Calculated properties

Formula  Space group  Functional  Remark  Highest optical phonon frequency at Γ [cm⁻¹]
Zr3Se4  C2/m, monoclinic  GGA-PBEsol  without LO-TO splitting  257
AlZn8Pt6  R-3, rhombohedral  PET-OMAD-S (machine-learned potential)  without LO-TO splitting  344
CuPd8Si2  Immm, orthorhombic  PET-MAD-S 1.6 (machine-learned potential)  without LO-TO splitting  291
PdPtTe4  C2/m, monoclinic  GGA-PBEsol  without LO-TO splitting  185
ordered W0.2Mo0.8Ge2  Fmmm, orthorhombic  GGA-PBEsol  without LO-TO splitting  274
RbFr2Sb  P63/mmc, hexagonal  PET-MAD-S 1.6 (machine-learned potential)  without LO-TO splitting  88
CdPb2S3  Imm2, orthorhombic  GGA-PBEsol  without LO-TO splitting  265
Cs4Cl3Br  I4/mmm  GGA-PBEsol  without LO-TO splitting  119
Al4Pt4Ba  I4/m, tetragonal  GGA-PBEsol  without LO-TO splitting  372
Ga2ZnAg4Ca  R-3m, rhombohedral  GGA-PBEsol  without LO-TO splitting  209
Cu2P  P4/nmm, tetragonal  PET-MAD-S 1.6 (machine-learned potential)  without LO-TO splitting  373
Al4Ta2Zr  I4/mmm, tetragonal  EAM (force field)  without LO-TO splitting  322
AgAuSc  I4mm, tetragonal  GGA-PBEsol  without LO-TO splitting  224
CuAg5  P-3m1, trigonal  EAM (force field)  without LO-TO splitting  199
Cd2BeSeTe2  Imm2, orthorhombic  GGA-PBEsol  without LO-TO splitting  436
Fe5WSi4  P4/mmm  GGA-PBEsol  without LO-TO splitting  490
Co3RhRu2  P3m1, trigonal  r²SCAN  without LO-TO splitting  267
AlFe2  P-3m1, trigonal  GGA-PBEsol  without LO-TO splitting  340
TiMnIrSn  F-43m  PET-OMat-S (machine-learned potential)  without LO-TO splitting  230
Au6RuHf2  C2/m, monoclinic  PET-OMat-S (machine-learned potential)  without LO-TO splitting  165
Sr3SSe2  Immm, orthorhombic  WC  without LO-TO splitting  203
Au2Ti2C  R-3m, rhombohedral  PET-OMAD-S (machine-learned potential)  without LO-TO splitting  661
Pd5NbMg4  P4/mmm, tetragonal  PET-MAD-S 1.6 (machine-learned potential)  without LO-TO splitting  305
Ga2S2Te  R-3m, rhombohedral  rVV10  without LO-TO splitting  296
Sc2BaS3  P-3m1, trigonal  SevenNet-0 (machine-learned potential)  without LO-TO splitting  271
ordered Hg0.5Zn0.5S  Pmc21, orthorhombic  vdW-DF-C09  without LO-TO splitting  331
TiTaB3  Cmcm  MACE-MPA-0 (machine-learned potential)  without LO-TO splitting  859
IrPd2Sn4  R-3m  GGA-PBEsol  without LO-TO splitting  183
Sn2AlPd6  P-62m, hexagonal  GGA-PBEsol  without LO-TO splitting  351
Ni5PdFe4  Pmmm, orthorhombic  SevenNet-l3i5 (machine-learned potential)  without LO-TO splitting  252
FeCuAl  P4/nmm  GGA-PBEsol  without LO-TO splitting  328
TiRuAgAl  I-4m2  PET-OMAD-S (machine-learned potential)  without LO-TO splitting  320